Simulation summary

Task: estimate the DFT (r2SCAN) result for the rhombohedral GaCuSr$_2$(11-20) surface (R3m) (film 4.3 angstroms in thickness).
Answer: ⟨d$_{NN}$⟩ 2.722 angstrom, separation of the film's two opposite outermost atomic planes 2.301 angstrom and separation of the closest pair of atoms 2.388 angstrom

Task: estimate the DFT (r2SCAN) result for the tetragonal VTaSi(100) surface (P4/nmm) (film 5.3 angstroms in thickness).
Answer: ⟨d$_{NN}$⟩ 2.512 angstrom, separation of the film's two opposite outermost atomic planes 3.719 angstrom and separation of the closest pair of atoms 2.436 angstrom

Q: What does DFT (PBEsol) give for a (11-20) slab of AuCaAs (thickness: approx. 11 Å, indexing: ordered cell, substitution: Sb for outermost As)?
A: The ⟨d$_{NN}$⟩ is 2.702 angstrom, the distance between the outermost atomic planes is 9.694 angstrom and the nearest-neighbor distance between a substituted site and the rest of the film is 2.605 angstrom.

Task: estimate the DFT (PBEsol) result for the rhombohedral Ni$_3$Co$_3$Fe(11-20) surface (R3m) (film 4.9 angstroms in thickness).
Answer: ⟨d$_{NN}$⟩ 2.356 angstrom, separation of the film's two opposite outermost atomic planes 3.720 angstrom and separation of the closest pair of atoms 2.341 angstrom

Q: What does hybrid DFT (HSE06) give for the monoclinic SnPbSTe(010) surface (P2$_1$/m) (film 8.6 angstroms in thickness)?
A: The ⟨d$_{NN}$⟩ is 2.736 angstrom, the separation of the film's two opposite outermost atomic planes is 6.808 angstrom and the separation of the closest pair of atoms is 2.580 angstrom.

Task: estimate the DFT (PBEsol) result for the wolframite nickel tungsten oxide(110) surface (film 7.1 angstroms in thickness) (remark: not the ground state).
Answer: ⟨d$_{NN}$⟩ 1.862 angstrom, separation of the film's two opposite outermost atomic planes 8.264 angstrom and separation of the closest pair of atoms 1.699 angstrom

Task: estimate the DFT (r2SCAN) result for the rhombohedral RhSrBaGe(11-20) surface (R3m) (film 4.3 angstroms in thickness).
Answer: ⟨d$_{NN}$⟩ 2.680 angstrom, separation of the film's two opposite outermost atomic planes 2.717 angstrom and separation of the closest pair of atoms 2.374 angstrom

Task: estimate the DFT (PBEsol) result for the tetragonal Au$_2$Pd$_5$V(100) surface (I4/mmm) (film 5.9 angstroms in thickness).
Answer: ⟨d$_{NN}$⟩ 2.653 angstrom, separation of the film's two opposite outermost atomic planes 4.105 angstrom and separation of the closest pair of atoms 2.528 angstrom